DFT results

| compound | symmetry | system | method | remark | result | experiment |
|---|---|---|---|---|---|---|
| MoTiSiC3 | P3m1 | - | PBEsol+SOC | - | density of states within about 0.2 eV of the Fermi level 0.445 states/eV per atom | - |
| Al4TaC5 | I4/m, tetragonal | - | r²SCAN | - | energy of formation 0.15 eV/atom | - |
| MoS2 | P-6m2, hexagonal | at 2 GPa | HSE | - | onset of strong absorption (10 per μm) 2.316 eV; reflectance at 589 nm 38.42 %; refractive index at 589 nm 4.259; extinction coefficient at 589 nm 0.088; refractive index at 193 nm 2.193; extinction coefficient at 193 nm 2.781 | MoS2 (hexagonal, P63/mmc) at ambient pressure: refractive index = 4.7 (at 589 nm, single value for anisotropic crystal) |
| Ge2S3H2 | R-3, rhombohedral | - | GW (G₀W₀@r2SCAN) | - | computed band gap 4.57 eV | - |
| Cr | Im-3m | - | LDA | - | density of states within about 0.2 eV of the Fermi level 0.678 states/eV per atom; mean Fermi velocity 5.521 10⁵ m/s | - |
| TiPd2Co | P4/mmm | on the lattice of HfPd2Co | MS2 | doubtful | net moment 0.21 μB/atom | - |
| H2Ca2O3 | P-3m1 | -1.6% uniaxial strain along [11-20] | r2SCAN+rVV10 | - | onset of strong absorption (10 per μm) 5.606 eV; reflectance at 589 nm 7.200 %; refractive index at 589 nm 1.734; extinction coefficient at 589 nm 0.000; refractive index at 193 nm 1.897; extinction coefficient at 193 nm 0.463 | - |
| KRb3Na2Ir2Br12 | Cm, monoclinic | - | r²SCAN | - | computed band gap 2.02 eV | - |
| Sc2Ni2O7 | Fd-3m, cubic | - | revTPSS | doubtful: it includes the strain energy of another functional's geometry | energy of formation -2.01 eV/atom | - |
| MgCu7S5Se3 | P3m1, trigonal | - | SOGGA | - | density of states within about 0.4 eV of the Fermi level 0.723 states/eV per atom | - |
| Sr3NiN2O | P4/mmm, tetragonal | - | vdW-DF-cx | - | net moment 0.00 μB/atom | - |
| RuNi2Ga | P4/mmm, tetragonal | - | r²SCAN | doubtful; without LO-TO splitting | top optical phonon 267 cm-1 | - |